When ordered Al<sub>0.5</sub>In<sub>0.5</sub>Se in No. 1 is calculated with r²SCAN+D4 (remark: doubtful: the cell and its end members may not have kept one structure), the enthalpy of mixing ΔH<sub>mix</sub> from the C2/m end members InSe and AlSe is -14.14 meV/atom.

We ran DFT (LDA) on the body-centered tetragonal zinc(II) oxide (1 0 0) surface (slab thickness = 5.6 Å) and found that its avg. NN distance r<sub>NN</sub> is 1.843 Å, its slab thickness d between the centres of the outermost atoms is 3.094 Å and its shortest interatomic distance is 1.829 Å.